HSE06+D3 gives 3R-CuInO<sub>2</sub> a computed E<sub>g</sub>^dir of 2.77 eV. r2SCAN0 gives K4Nb6O17 (space group Pna21) (on the r2SCAN structure) a computed E<sub>g</sub>^dir of 5.40 eV. In experiments on it, the band gap is 3.5 eV (layered).